| Crystal | Space group | Case | experiment | Method | Remark | Effective mass of electrons [m0] |
|---|---|---|---|---|---|---|
| calcium stannate (CaSnO₃) | R3̄ | - | - | PBEsol | - | 0.37 |
| Sb₆TeO₁₂ | R3̄ | - | - | PBEsol | doubtful | 1.87 |
| NaClF | I4/mmm | (110) in-plane biaxial strain of +0.8% | - | PBEsol | - | 0.90 |
| C₄H₈N₁₀O₈ | P1̄ | (010) in-plane biaxial strain of +1.6% | - | rVV10 | doubtful | 4.46 |
| Mg₄Ge₃Se₅Te₂ | R3m | (0001) in-plane biaxial strain of -3% | - | PBEsol | - | 0.23 |
| fcc argon | Fm3̄m | - | electron mass 0.45 m_e (solid, from Wannier series of methyl iodide impurity, impurity absorption spectra) | vdW-DF3-opt2 | - | 0.55 |
| Cs₂MnF₂Cl₄ | I4/mmm | - | - | PBEsol | - | 1.17 |
| C₆H₆BFO₂ | P2₁/c | - | - | HSE06+D3 | - | 2.70 |
| La2Te2S | R-3m | +3% biaxial strain in the (0001) plane, other dimensions held | - | rev-vdW-DF2 | - | 0.71 |
| ordered Mg₀.₂Hg₀.₈S₀.₈Te₀.₂ | I4̄m2 | - | - | TASK | - | 0.07 |
| NiZnSi₆N₆ | Fm3̄m | - | - | HSE06 | - | 0.68 |
| C₃₀H₁₂O₄ | P1̄ | - | - | LDA | doubtful | 3.30 |
| KSbI₄ | C2/m | - | - | TASK | doubtful | 0.64 |
| LiCa₂AgCl₆ | R3 | (0001) in-plane biaxial strain of +2%, no out-of-plane cell relaxation | - | rSCAN | - | 0.53 |
| ordered ZnGe₀.₅Si₀.₅N₂ | I4̄2m | - | - | PBEsol | - | 0.25 |
| C₄H₄GaI₃N₂ | P1̄ | (001) in-plane biaxial strain of -1.6% | - | LDA | doubtful | 5.99 |